Task: estimate the GGA-PBEsol result for neutral Sc on the Rh site (ScRh) in cubic Sc2Rh6B (space group Fm-3m) (36-atom cell, from the pure elements).
Answer: ΔE_f 0.0 eV